Simulation summary

* tetragonal BiAlSr2O6 (space group I4/m), (100) facet, 8.3 Å film: r²SCAN+rVV10 ionization energy 5.89 eV
* TiZr2S6, two-dimensional crystal: DFT (LDA) ionization energy 6.43 eV
* orthorhombic ordered Cd0.6Zn0.4Se0.4Te0.6 (space group Imm2), (100) facet, 4.3 Å film: PBEsol+D3(BJ) ionization energy 5.31 eV
* RbLiPbCl6 (space group P312), (11-20) surface, 6.6 Å film: DFT-r2SCAN ionization energy 7.92 eV
* ZrSe2Cl2 (space group C2/m), sheet, 2 layers: rev-vdW-DF2 ionization energy 5.96 eV
* lonsdaleite Si, (10-11) facet, 13.2 Å film, hydrogen-capped: DFT-PBEsol ionization energy 4.49 eV
* rhombohedral Al2InBAs4 (space group R3m), (11-20) facet, 7.9 Å film: HSE12 ionization energy 5.48 eV
* monoclinic PdAg2F4 (space group P21/c), (010) facet, 4.4 Å film: DFT-PBEsol ionization energy 6.63 eV